Calculated properties

compound  space group  case  method  remark  result
wurtzite AlN  P6₃mc  point defect Ir_Al, defects of charge +2 at 1×10²⁰ cm⁻³, no scattering by free electrons or holes, mean over crystal directions  r2SCAN + T-matrix and Boltzmann transport  this method missed its lab check on dopants that give free carriers; the defect's scattering is probably a little low  relative reduction in κ_ph (300 K) 71 %; thermal resistivity increment ΔW (300 K) 7.1 m K/kW
transition state for the gas-phase ligand-exchange reaction B(CH₃)₃ + Si₂H₆ → BH(CH₃)₂ + CH₃SiH₂SiH₃  -  S = 0 pathway  ωB97X-D3(BJ)  -  B-C distance (breaking bond) 1.79 Å; order of the breaking boron-carbon bond from Mayer analysis 0.69; Si-H distance (breaking bond) 1.73 Å; order of the breaking silicon-hydrogen bond from Mayer analysis 0.37; length of the forming B–H bond 1.25 Å; Mayer bond order of the incipient B···H bond 0.55
BaGa₂H₂  P-3m1  structure optimized with r2SCAN  r2SCAN + Boltzmann transport with a constant relaxation time  this method missed its lab check on Hall coefficients for a constant mean free path; its Fermi surface is small, so slight doping could change this greatly; the mean Hall coefficient's sign depends on the scattering that is assumed  295 K ordinary Hall coeff. (low field, B along a, − for electrons, + for holes) -78.2 ×10⁻¹⁰ m³/C; low-field ordinary Hall coefficient R_H at 295 K for B ∥ c 476 ×10⁻¹⁰ m³/C; direction-averaged ordinary low-field Hall coefficient R_H at 295 K (negative for electrons) 107 ×10⁻¹⁰ m³/C
a-SiO₂ (4.1 OH/nm²)  -  reaction O-H* + GaCl3 → O-GaCl2* + HCl, lateral cell area 1.45 nm², under 10 Pa of gas  transition-state theory on r2SCAN+rVV10  not checked against measurements; one patch of a glass that a learned potential made; the reference surface relaxed to a lower form; the slab has a lower form  k_B T² d ln k_des/dT for the gaseous product at 250 °C 0.33 eV; log10 of the pre-exponential of the product desorption step in s⁻¹ at 250 °C 15.5; log10 of the first-order rate constant for desorption of the gaseous product in s⁻¹ at 250 °C 12.3
InGaZnO₄  P2/m  point defect P_O, Ga and Zn ordered in rows, charge 0, spin 1/2, on the O site with 2 Ga and 2 Zn at a mean 2.03 Å, about Cs symmetry, nucleus: O with 2 Ga at 1.86 to 1.87 Å and 1 Zn at 2.04 Å, 2.96 Å from the atom with the most spin  PBEsol on HSE06 geometries  this charge is never the stable one  isotropic ¹⁷O hyperfine constant A_iso -30.0 MHz; ¹⁷O anisotropic HFCC A_aniso (A∥ = A_iso + 2A_aniso) -6.68 MHz; C_Q(¹⁷O) 6.35 MHz; N↑ − N↓ in the atom's Voronoi cell 0.044 electrons
Ge(110) surface covered with adsorbed hydrogen  -  reaction SiH2Cl2(g) + H* → SiHCl2* + H2(g) (exchange with a surface group; the two bonds swap partners) at a surface Ge atom, 1.36 nm² surface cell  ωB97M-V//r2SCAN+rVV10 with a CCSD(T) cluster correction  not checked against measurements  ΔE‡ (from the adsorbed state) 2.52 eV; saddle-point energy relative to the separated reactants 2.25 eV; E_a,rev (from adsorbed products) 2.66 eV; overall kinetic barrier for reaction and desorption (largest cumulative climb between any state and a later one) 2.52 eV
amorphous In-Ga-Zn-O (In:Ga:Zn = 4:2:3)  -  O atom (bonded to 2 Ga and 1 Zn; 3.81 Å from the defect) at interstitial H (charge -1; as a hydroxyl; nearest metals Ga at 2.2 Å, Zn at 2.2 Å, Ga at 2.5 Å, Zn at 2.6 Å and In at 3.1 Å)  LAK on r2SCAN geometries  such values missed their lab check; a learned potential made the glass; metals trap two of the electrons, and in HSE06 such forms are almost never as stable as charge +1; includes a lasting rearrangement of the glass  ¹⁷O quadrupole coupling constant (C_Q) 4.28 MHz
Zn  P63/mmc  slip by 1/3[-12-10] on (10-10)  PBEsol on r2SCAN geometries  not checked against measurements  unstable stacking-fault energy, relaxed only along the normal 636 mJ/m²